Computed values

At the HSE06-D3(BJ)//r2SCAN+rVV10 level, the reaction GeH4(g) + H* → GeH3* + H2(g) (exchange with a surface group; the molecule's Ge atom gives one of its own H atoms to the leaving group, and takes the surface's) at a surface Si atom on H-covered Si(001)-2×1, strained by −1.5% in its plane (2.29 nm² cell) (remark: not checked against measurements) shows a binding energy before reaction (negative if bound) of -0.28 eV, an energy of the separated products relative to the separated reactants of -0.41 eV, a reaction energy to the adsorbed product state, referenced to the separated reactants, before desorption of -0.46 eV and an energy needed to release the adsorbed product into the gas phase of 0.05 eV.